Simulation summary

Formula	System	Method	Remark	c-axis longitudinal acoustic velocity with piezoelectric stiffening [km s⁻¹]
Sr-substituted wurtzite ZnO (16.7% cation-site substitution)	fully relaxed, single Zn40Sr8O48 SQS	r2SCAN+rVV10	not checked against measurements	5.76